First-principles data

crystal	space group	case	theory	remark	result
monoclinic Sn3Ge3Si10	No. 8	indium at the germanium position (site 1 of 3), 1 in every 6 substituted	DFT (LDA)	doubtful: it includes the strain energy of another functional's geometry	substitutional energy 0.7 eV
stannite-type Cu2HgSnTe4	-	nickel at the tin position, 1 in every 4 substituted	hybrid DFT (HSE06)	-	calculated HOMO-LUMO energy gap ΔE_HL 0.000 eV; total magnetization of the cell 2 μB